Calculated properties

According to DFT (r2SCAN), the (001) face of beta-FeB [Pnma] (thickness t = 7.9 Å) (remark: doubtful: it includes the strain energy of another functional's geometry) has a surface energy γ of 2.41 J m⁻².
According to PET-OMat-S (machine-learned potential), the (110) face of B2 NiAl (thickness t = 10.2 Å) has a surface energy γ of 1.57 J m⁻².